Relaxed structures from a DFT study of an N vacancy near the interface of Si3N4 on Si(111)

They can include metastable forms and reference structures, such as a clean host or a free molecule. Learned potentials proposed many of the starting structures, and made any amorphous part.

A periodic cell (H50N165Si344, net moment 1 μB), relaxed in HSE06:
559
Lattice="11.5491 13.3358 0 -11.5491 13.3358 0 -0.9832 0.6514 26.3475" pbc="T T T"
Si -4.102 6.495 0.445
Si 1.614 3.392 0.475
Si -0.393 6.682 0.451
Si 3.62 6.923 0.55
Si 1.62 16.717 0.501
Si -4.108 19.837 0.46
Si -0.395 20.011 0.49
Si 1.791 10.178 0.641
Si 3.625 20.254 0.583
Si -5.849 10.201 0.712
Si 5.699 10.205 0.708
Si -0.321 13.644 0.735
Si 11.232 13.649 0.714
Si -6.261 16.936 0.704
Si 5.292 16.931 0.702
Si 1.793 23.514 0.675
Si -8.055 13.526 0.766
Si 3.501 13.515 0.757
Si -2.218 10.231 0.921
Si -2.218 23.568 0.934
Si -2.19 3.383 0.978
Si -2.198 16.715 1.004
Si -4.057 13.519 1.149
Si 7.491 13.515 1.137
Si 1.653 5.687 1.175
Si -0.222 8.995 1.248
Si 1.656 19.016 1.195
Si -0.223 22.33 1.27
Si -4.061 8.844 1.387
Si 7.483 8.849 1.39
Si 3.693 9.099 1.444
Si -7.85 9.098 1.464
Si -9.968 12.399 1.491
Si -6.079 12.402 1.542
Si 1.584 12.393 1.485
Si 5.473 12.4 1.549
Si -6.101 19.1 1.524
Si 5.462 19.091 1.528
Si -2.206 5.66 1.581
Si -8.06 15.724 1.561
Si 3.5 15.712 1.563
Si -4.282 15.811 1.611
Si 7.278 15.809 1.595
Si -2.217 18.995 1.602
Si -0.213 2.411 1.705
Si -0.216 15.744 1.721
Si -2.112 12.417 1.799
Si 9.44 12.426 1.791
Si 1.671 5.692 3.663
Si -0.222 9.013 3.708
Si 1.674 19.027 3.673
Si -0.222 22.351 3.722
Si -4.096 8.979 3.79
Si 7.447 8.984 3.792
Si 3.637 9.056 3.808
Si 3.643 22.39 3.822
Si -2.193 5.712 3.923
Si -9.917 12.399 3.864
Si -6.063 12.411 3.884
Si 1.633 12.396 3.858
Si 5.485 12.411 3.889
Si -7.995 15.728 3.909
Si 3.561 15.723 3.909
Si -4.163 15.759 3.947
Si 7.393 15.756 3.937
Si -6.042 19.089 3.888
Si -2.2 19.052 3.936
Si 5.52 19.083 3.89
Si -0.242 2.383 4.017
Si -0.243 15.72 4.028
Si -2.122 12.391 4.079
Si 9.428 12.394 4.074
Si 1.694 7.907 4.533
Si 1.697 21.243 4.538
Si 3.565 4.622 4.634
Si -2.145 7.949 4.617
Si -4.125 11.248 4.597
Si -7.975 11.274 4.613
Si 3.573 11.273 4.613
Si 7.425 11.251 4.598
Si 3.573 17.955 4.632
Si -2.151 21.291 4.621
Si -0.229 4.629 4.651
Si -6.017 7.955 4.679
Si 5.523 7.961 4.679
Si -0.214 11.209 4.679
Si -9.878 14.596 4.745
Si -6.065 14.626 4.706
Si -2.217 14.641 4.747
Si 1.674 14.593 4.74
Si 5.49 14.626 4.708
Si 9.335 14.642 4.747
Si -4.136 17.967 4.713
Si -0.232 17.969 4.651
Si 7.425 17.96 4.714
Si -0.214 24.549 4.686
Si 1.686 7.912 6.931
Si 1.689 21.249 6.931
Si -0.263 4.607 7.02
Si -2.175 7.939 6.984
Si -6.034 7.957 7.031
Si 5.505 7.964 7.033
Si -7.962 11.278 6.957
Si -4.142 11.279 6.972
Si -0.239 11.271 7.019
Si 3.584 11.28 6.958
Si 7.406 11.282 6.974
Si -7.973 17.938 7.024
Si 3.584 17.939 7.018
Si -0.268 17.953 7.012
Si -2.181 21.285 6.983
Si -0.238 24.61 7.026
Si -4.11 4.615 7.06
Si -9.878 14.61 7.092
Si -6.045 14.627 7.057
Si -2.219 14.624 7.093
Si 1.671 14.611 7.084
Si 5.507 14.627 7.06
Si 9.333 14.621 7.098
Si -4.122 17.962 7.054
Si 1.684 10.147 7.721
Si -2.201 10.175 7.709
Si -2.202 23.519 7.713
Si 1.687 23.482 7.72
Si -4.115 6.84 7.797
Si -0.241 6.825 7.761
Si 3.596 6.812 7.804
Si -6.053 10.188 7.8
Si 5.492 10.195 7.806
Si -11.817 13.515 7.848
Si -7.944 13.473 7.8
Si -0.269 13.514 7.834
Si 3.603 13.478 7.801
Si 1.643 16.854 7.834
Si 3.602 20.149 7.798
Si -4.121 20.187 7.794
Si -0.245 20.172 7.75
Si -2.195 3.497 7.876
Si 1.644 3.51 7.86
Si -4.148 13.491 7.863
Si 7.402 13.492 7.869
Si -2.204 16.844 7.853
Si -6.028 16.851 7.861
Si 5.525 16.85 7.866
Si -2.208 10.177 10.032
Si 1.677 10.185 10.045
Si -2.208 23.525 10.036
Si 1.683 23.517 10.044
Si -4.144 6.825 10.147
Si -0.247 6.812 10.11
Si -7.927 13.466 10.132
Si 3.612 13.479 10.137
Si -4.148 20.179 10.143
Si -0.254 20.167 10.094
Si 1.625 3.512 10.241
Si 3.61 6.785 10.174
Si -6.059 10.189 10.165
Si 5.482 10.201 10.174
Si -11.815 13.55 10.222
Si -0.271 13.555 10.204
Si -5.996 16.85 10.247
Si -2.231 16.827 10.225
Si 1.617 16.868 10.204
Si 3.616 20.124 10.166
Si -2.22 3.47 10.258
Si -4.158 13.485 10.258
Si 7.387 13.485 10.266
Si 5.552 16.848 10.256
Si -0.262 9.074 10.713
Si -0.262 22.422 10.715
Si 3.547 9.026 10.836
Si -4.109 9.063 10.84
Si -7.95 15.697 10.836
Si 3.577 15.718 10.825
Si -4.111 22.417 10.844
Si 3.553 22.362 10.84
Si -2.206 5.732 10.884
Si -9.862 12.397 10.881
Si -2.185 12.366 10.88
Si 1.679 12.406 10.881
Si 9.361 12.372 10.896
Si -2.209 19.086 10.868
Si 1.668 5.75 11.018
Si 1.661 19.105 10.982
Si -0.298 2.432 11.148
Si -6.082 12.364 11.112
Si 5.454 12.381 11.125
Si -0.309 15.79 11.087
Si -6.01 19.065 11.106
Si 5.535 19.061 11.116
Si -4.116 15.687 11.16
Si 7.426 15.677 11.182
Si -0.292 9.068 13
Si -0.292 22.428 13.004
Si 3.457 9.047 13.148
Si -7.952 15.692 13.133
Si 3.527 15.745 13.118
Si -2.218 5.782 13.207
Si -4.158 9.076 13.158
Si -2.177 12.337 13.202
Si 9.37 12.335 13.223
Si -9.879 12.453 13.218
Si 1.65 12.466 13.221
Si -2.217 19.163 13.189
Si -4.166 22.44 13.164
Si 3.471 22.384 13.155
Si 1.748 5.787 13.408
Si 1.736 19.172 13.36
Si -6.152 12.324 13.548
Si -0.354 15.93 13.51
Si -0.33 2.537 13.599
Si 5.362 12.369 13.569
Si -4.089 15.644 13.64
Si -5.962 19.076 13.551
Si 5.574 19.068 13.566
Si 7.419 15.623 13.669
Si -2.193 8.028 13.878
Si -0.208 11.242 13.884
Si -2.195 21.403 13.889
Si -0.195 24.592 13.898
Si -6.119 8.092 14.008
Si 5.427 8.099 13.984
Si -4.106 11.245 14.012
Si 7.414 11.28 14.021
Si -9.883 14.702 14.041
Si 1.589 14.738 14.006
Si 1.516 8.048 14.07
Si -7.909 17.82 14.085
Si 3.581 17.875 14.088
Si 1.516 21.414 14.07
Si -0.28 5.004 14.223
Si -8.155 11.122 14.178
Si 3.376 11.129 14.164
Si -0.274 18.389 14.189
Si -3.942 4.616 14.345
Si -2.026 14.393 14.29
Si -6.228 14.556 14.34
Si 5.209 14.63 14.331
Si -3.918 17.995 14.341
Si 9.497 14.353 14.365
H -3.924 11.054 15.483
H 7.584 11.128 15.508
N -1.871 8.199 15.595
N -6.149 8.707 15.628
N 5.409 8.723 15.595
N 0.151 11.199 15.618
N -1.865 21.572 15.604
N 0.191 24.546 15.625
N -9.568 14.788 15.742
N 1.738 14.925 15.732
N -7.996 17.218 15.689
N 3.365 17.351 15.708
N -0.583 5.828 15.838
N 1.033 8.406 15.792
N -8.526 10.449 15.819
N 3.014 10.457 15.804
N -1.693 13.576 15.849
H -4.414 15.469 15.802
N -0.549 19.215 15.807
N 1.046 21.761 15.798
N 9.809 13.453 15.897
H 7.061 15.205 15.87
N -3.484 4.685 16.04
H -2.162 9.099 15.963
N 4.557 14.752 16.003
N -3.444 18.136 16.031
H -2.167 22.462 15.987
N -6.746 14.576 16.072
H -5.375 8.388 16.203
H 6.189 8.41 16.168
Si -0.429 7.585 16.314
Si 1.342 10.085 16.309
Si -8.184 15.584 16.31
Si 3.123 15.721 16.292
Si -0.419 20.955 16.316
Si 1.357 23.43 16.328
H -9.976 14.112 16.394
H 1.408 14.187 16.358
Si -7.225 9.579 16.641
Si 4.37 9.636 16.609
H -0.296 16.494 16.638
Si -1.821 18.345 16.638
H -0.316 3.132 16.692
Si -1.867 4.947 16.662
Si -0.57 12.382 16.651
Si -0.519 25.695 16.691
N -4.358 15.574 16.812
N -1.294 3.324 16.866
N 7.031 15.389 16.87
N -1.255 16.73 16.86
Si -2.764 13.367 17.2
Si 7.071 17.135 17.245
N -4.485 13.014 17.275
Si 8.769 13.112 17.268
Si -4.418 17.268 17.262
Si -7.495 17.733 17.275
Si 3.977 17.764 17.285
Si -5.581 14.49 17.378
Si 5.578 14.585 17.409
H 3.304 7.706 17.482
H -3.349 7.884 17.537
H 3.546 12.437 17.534
N 5.599 17.817 17.473
N -5.891 17.938 17.506
H 3.255 20.973 17.535
N 5.346 10.648 17.603
H -8.003 12.44 17.603
H -3.34 21.222 17.553
H 2.037 5.46 17.661
N -6.306 10.576 17.692
N -1.863 11.911 17.665
N 0.68 13.031 17.705
N -10.83 13.066 17.72
H 2.025 18.889 17.679
N 3.735 8.576 17.784
N 3.679 21.856 17.808
N -1.709 25.129 17.759
Si 6.794 11.586 17.95
N -8.266 16.219 17.89
N 3.13 16.284 17.905
N 2.978 5.546 18.025
N -0.696 8.124 18.046
N 1.011 10.378 18.005
Si -4.912 11.509 18.046
N 1.026 23.732 18.032
N 2.96 18.946 18.063
N -0.682 21.492 18.056
N -2.017 5.778 18.165
H 0.336 13.849 18.201
H -11.195 13.881 18.207
N -1.956 19.151 18.155
Si -1.938 2.614 18.28
Si -1.884 16.053 18.29
Si -2.268 7.416 18.395
N 9.337 14.27 18.431
N -2.135 14.377 18.437
Si -2.251 20.776 18.41
N -3.678 10.359 18.53
N 3.263 12.133 18.459
N -8.298 12.159 18.531
N 8.148 16.866 18.626
N -3.353 16.951 18.646
N -3.637 23.677 18.571
Si -9.961 11.93 18.72
Si 1.598 11.912 18.678
H -1.468 18.707 18.922
H -1.586 5.322 18.961
Si 0.103 9.324 19.026
N -6.394 14.773 19.016
H 0.121 3.411 19.12
Si -2.285 11.213 19.136
Si 4.568 11.217 19.111
N 4.985 14.889 19.092
Si 0.12 22.669 19.054
Si -7.066 11.161 19.195
H 0.144 16.888 19.161
Si -2.246 24.496 19.206
Si -7.099 8.398 19.318
Si 4.483 8.416 19.297
N 5.977 12.204 19.35
N -0.629 2.808 19.427
N -5.409 8.117 19.372
Si -7.758 15.905 19.45
N -0.581 16.242 19.441
N -5.384 21.445 19.381
N -5.631 12.07 19.493
H 7.28 14.35 19.476
H -4.195 14.417 19.543
Si 3.637 15.966 19.479
Si 3.114 5.597 19.733
Si -4.184 9.248 19.674
Si -4.172 22.582 19.694
Si 3.075 18.958 19.772
Si -2.836 14.003 19.944
H -9.857 15.023 19.926
N -3.063 7.767 19.99
N -1.186 10.146 19.994
Si 8.645 13.962 19.955
H 1.493 15.231 19.955
N -3.045 21.098 20.015
Si -3.773 4.157 20.146
N 3.729 7.157 20.123
Si 5.593 13.659 20.13
N -1.163 23.444 20.067
N 4.218 9.873 20.231
Si -5.945 13.588 20.171
Si -3.738 17.511 20.181
N 3.721 20.49 20.186
N -4.95 5.41 20.255
N 1.208 9.002 20.338
N -7.398 9.827 20.284
N -2.931 12.326 20.312
N -7.46 17.51 20.269
N 4.023 17.539 20.291
N -4.919 18.75 20.303
N 1.534 11.957 20.408
N 8.621 12.299 20.356
N 1.219 22.348 20.367
N 1.562 6.112 20.524
Si -4.71 7.007 20.462
N -10.027 11.965 20.455
N -9.073 15.326 20.495
N 2.34 15.362 20.502
Si -4.691 20.348 20.485
N 1.531 19.466 20.564
Si 2.228 7.696 20.818
H -2.459 7.873 20.811
H -2.437 21.196 20.831
N -2.272 4.512 20.9
N -2.248 17.862 20.948
Si 2.216 21.041 20.866
Si -1.192 3.135 20.992
Si -1.162 16.497 21.015
N 9.13 15.145 21.132
N -4.326 9.928 21.211
N 7.23 9.923 21.233
N 4.41 12.9 21.203
N -2.359 15.152 21.158
N -4.758 16.571 21.234
N 6.761 16.59 21.23
Si -6.021 17.75 21.228
Si 5.495 17.761 21.212
N -7.156 12.957 21.264
Si 1.382 10.488 21.351
Si 1.38 23.825 21.391
N 6.557 14.023 21.549
Si -8.759 12.514 21.62
Si 2.794 12.511 21.572
N -4.957 13.988 21.568
Si -3.79 11.541 21.705
Si 7.785 11.515 21.741
N 0.329 3.914 21.755
Si -1.316 10.097 21.77
N 0.345 17.249 21.811
Si -1.303 23.397 21.831
Si 0.681 5.571 21.878
Si 0.683 18.909 21.932
Si -7.764 9.656 22.048
Si 3.806 9.675 21.996
Si -3.92 15.295 21.974
Si 7.595 15.314 21.971
N -5.003 7.345 22.136
Si -9.445 15.3 22.203
Si 2.052 15.302 22.214
N -5.003 20.687 22.158
N -8.786 10.947 22.348
N 2.761 10.943 22.309
N 2.76 8.278 22.356
N 2.731 21.615 22.41
Si -2.111 5.033 22.492
N -0.827 6.198 22.503
Si -4.927 8.969 22.539
N 0.169 10.438 22.501
Si 5.504 13.123 22.528
Si -2.104 18.368 22.541
N -2.408 11.16 22.59
Si -6.038 13.135 22.57
N -0.82 19.53 22.559
Si -4.931 22.308 22.558
N 0.181 23.744 22.553
N -2.392 24.475 22.635
N -1.917 8.693 22.741
N 2.457 13.684 22.722
N -9.101 13.683 22.765
N -1.92 22.009 22.799
N -6.338 18.318 22.876
N 5.198 18.321 22.869
N -4.997 11.886 23
N 6.568 11.903 22.997
H 2.622 5.489 23.078
N -6.447 9.545 23.067
N 5.099 9.573 23.054
H 2.633 18.831 23.115
N 0.595 15.24 23.203
N -10.925 15.265 23.173
N 3.328 16.031 23.249
N -3.473 5.507 23.306
N 1.705 5.892 23.256
N -8.194 16.031 23.251
N -3.473 18.845 23.337
N 1.713 19.223 23.302
N -1.598 3.59 23.357
Si -5.074 6.104 23.382
N -1.594 16.938 23.413
Si -5.072 19.443 23.399
Si 0.103 3.526 23.459
Si 0.1 16.847 23.504
Si -1.046 7.47 23.634
Si 1.997 7.551 23.748
N -3.726 15.235 23.672
N 7.814 15.238 23.664
Si -1.049 20.792 23.692
Si -2.622 9.914 23.775
Si 1.99 20.878 23.8
Si -2.626 23.237 23.823
N -6.569 13.903 24.012
N 4.97 13.892 23.973
Si -8.232 14.417 24.027
Si 3.311 14.406 24.002
Si -7.135 17.188 24.007
Si 4.4 17.182 24
N 0.445 8.205 24.108
N -4.238 9.527 24.07
Si -5.578 10.649 24.067
Si 5.967 10.669 24.065
N -4.253 22.87 24.093
Si 0.206 9.941 24.158
N 0.44 21.525 24.177
Si 0.208 23.261 24.21
Si 6.357 14.843 24.544
Si -2.413 2.666 24.568
Si -5.179 14.86 24.564
Si -2.418 15.996 24.597
N -1.36 10.156 24.896
Si 0.598 15.036 24.908
Si -10.946 15.06 24.884
N -5.936 16.316 24.886
N 5.599 16.298 24.869
N -1.361 23.483 24.942
Si -3.171 5.7 24.987
H 3.909 7.997 24.957
H -9.512 11.185 24.986
H 2.038 11.186 24.958
Si -3.184 19.029 25.02
H 3.915 21.326 24.988
N 0.629 3.502 25.139
N -4.793 6.445 25.144
N -1.844 6.87 25.116
N 2.976 7.652 25.156
H -6.583 12.243 25.214
H 4.952 12.257 25.211
N 0.642 16.814 25.171
H -5.253 16.987 25.231
H 6.28 16.969 25.218
N -4.803 19.782 25.163
N -1.855 20.194 25.161
N 2.983 20.984 25.192
N -1.182 1.473 25.336
N 1.144 10.822 25.257
H -1.399 11.083 25.299
H -8.153 18.909 25.316
H 3.41 18.912 25.322
N 1.147 24.154 25.292
H -1.399 24.416 25.332
N -6.461 11.244 25.379
N 5.084 11.26 25.377
N -9.377 14.34 25.377
N 2.177 14.311 25.366
N -1.189 14.8 25.36
N -7.657 18.03 25.393
N 3.899 18.029 25.392
N -2.981 4.035 25.578
H -3.876 13.322 25.613
H 7.656 13.3 25.598
N -3.001 17.362 25.605
H -3.39 11.268 25.831
H 8.16 11.263 25.841
N -4.465 14.102 25.869
N 7.059 14.075 25.85
